{"compound": "BaSrCa₄P₄", "space_group": "C2/m", "method": "PBE0", "calculated bandgap energy [eV]": 2.93}
{"compound": "Ag3SnF7", "space_group": "Cm", "system": "at 8 GPa", "method": "HSE", "calculated bandgap energy [eV]": 2.40}
{"compound": "SrTe₃", "space_group": "P4/mbm", "method": "WC", "calculated bandgap energy [eV]": 0.54}
{"compound": "Na₅CuO₂Te", "space_group": "P4/mmm", "method": "DD-r2SCANH", "calculated bandgap energy [eV]": 3.51}